Compound, Symmetry, Theory, Result
magnesium cadmium oxide (MgCdO2), "R-3m, rhombohedral", r2SCAN, nearest neighbours (Mg–O) 2.14 Å; nearest neighbours (Cd–O) 2.34 Å
cadmium selenide (CdSe), "Fm-3m, cubic", r2SCAN, nearest neighbours (Cd–Se) 2.84 Å
Ni3Sb4O6F6, "I-43m, cubic", r²SCAN+U, nearest neighbours (Sb–O) 1.99 Å; nearest neighbours (Ni–O) 2.02 Å; nearest neighbours (Ni–F) 2.03 Å
Gd-Cu compound GdCu2, "Imma, orthorhombic", r2SCAN, nearest neighbours (Cu–Cu) 2.48 Å; nearest neighbours (Gd–Cu) 2.96 Å
Ba-Au-In compound Ba6Au3In, "P21/m, monoclinic", r2SCAN, nearest neighbours (Ba–Au) 3.25 Å; nearest neighbours (Ba–In) 3.66 Å
rock-salt ScS, "Fm-3m, cubic", r2SCAN, nearest neighbours (Sc–S) 2.60 Å
neodymium bismuth nitride (Nd2BiN), "P4/nmm, tetragonal", r²SCAN+rVV10, nearest neighbours (Nd–N) 2.28 Å; nearest neighbours (Nd–Bi) 3.33 Å
RhOF, "Pmmn, orthorhombic", r²SCAN+rVV10, nearest neighbours (Rh–F) 2.02 Å; nearest neighbours (Rh–O) 2.02 Å